Crystal & Space group & Method & Remark & Calculated absorption onset relative to the band gap [eV] & Direct absorption onset at α = 10 μm⁻¹ [eV] & Coefficient of direct absorption for 589 nm light [per μm] & Theoretical maximum power conversion efficiency of a 0.5 μm thick solar cell from direct absorption [%] \\
\hline
BaCuO$_6$Os & No. 5 & r²SCAN shifted to the HSE06 gap & - & 0.00 & 1.51 & 11 & 33.6 \\
C$_{22}$H$_{16}$Cl$_2$N$_6$O$_4$ & No. 2 & r²SCAN+rVV10 shifted to the HSE06 gap & - & 0.15 & 2.47 & 0.00 & 6.4 \\
FeO$_3$V & No. 14 & r²SCAN+U shifted to the HSE06 gap & - & 0.07 & 2.18 & 4.5 & 21.0 \\
AgBr$_2$ClHg & No. 11 & r²SCAN+rVV10 shifted to the HSE06 gap & - & 0.14 & 2.89 & 2.3 & 22.9 \\
LaLi$_2$NaP$_2$ & No. 164 & r²SCAN shifted to the HSE06 gap & - & 0.53 & 2.02 & 14 & 17.5 \\
RbLiSnS2 & C2/m & r²SCAN+rVV10 shifted to the HSE06 gap & - & 0.54 & 3.19 & 0.00 & 9.3 \\
Gd$_2$NaO$_6$W & No. 12 & r²SCAN+U shifted to the HSE06 gap & - & 0.51 & 4.40 & 0.83 & 12.0 \\
Cl$_3$RbTl & No. 148 & r²SCAN+rVV10 shifted to the HSE06 gap & - & 0.43 & 2.66 & 0.00 & 7.7 \\
Fe$_2$Na$_3$O$_6$ & No. 5 & r²SCAN+U shifted to the HSE06 gap & - & 0.01 & 2.18 & 4.9 & 22.2 \\
La$_4$N$_2$Te$_3$ & No. 12 & r²SCAN+rVV10 shifted to the HSE06 gap & - & 0.52 & 2.05 & 9.4 & 16.9 \\
BaCaSnSb2 & Cmc21 & r²SCAN+rVV10 shifted to the HSE06 gap & - & 0.02 & 0.98 & 42 & 6.4 \\
CaYbI4 & P2/m & r²SCAN shifted to the HSE06 gap + SOC & - & 0.01 & 6.73 & 0.00 & 11.9 \\
C$_{11}$H$_8$N$_2$ & No. 2 & r²SCAN+rVV10 shifted to the HSE06 gap & - & 0.08 & 3.28 & 0.00 & 2.3 \\
Cs$_2$P$_3$ & No. 69 & r²SCAN+rVV10 shifted to the HSE06 gap & - & 0.46 & 2.00 & 19 & 19.1 \\
chalcopyrite As$_2$BeSi & - & r²SCAN shifted to the HSE06 gap & - & 1.23 & 3.32 & 0.00 & 3.3 \\
Cl$_6$GeU & No. 148 & r²SCAN+U shifted to the HSE06 gap & - & 0.35 & 3.73 & 0.00 & 6.0 \\
Br$_4$PuSr & No. 166 & r²SCAN+rVV10 shifted to the HSE06 gap & - & 0.04 & 1.98 & 15 & 30.4 \\
MgSb2Te4 & C2/m & r²SCAN+rVV10 shifted to the HSE06 gap & - & 0.20 & 1.44 & 45 & 25.4 \\
Eu$_2$I$_2$Se & No. 166 & r²SCAN+rVV10 shifted to the HSE06 gap & - & 0.21 & 1.97 & 31 & 20.5 \\
Pb$_2$Te$_3$Tl$_2$ & No. 12 & r²SCAN+rVV10 shifted to the HSE06 gap & - & 0.58 & 1.79 & 53 & 17.5 \\
CrErO$_4$ & No. 98 & r²SCAN+U shifted to the HSE06 gap & 4f levels left out & 0.39 & 2.35 & 0.00 & 9.2 \\
AuCl$_8$Fe$_2$Rb & No. 2 & r²SCAN+U+rVV10 shifted to the HSE06 gap & - & 0.06 & 2.99 & 0.00 & 7.7 \\
MnIrO6 & C2 & r²SCAN+rVV10 shifted to the HSE06 gap & - & 0.10 & 1.66 & 24 & 27.9 \\
Sr2TmRuO6 & P21/c & r²SCAN shifted to the HSE06 gap & 4f levels left out & 0.54 & 3.05 & 0.00 & 5.9 \\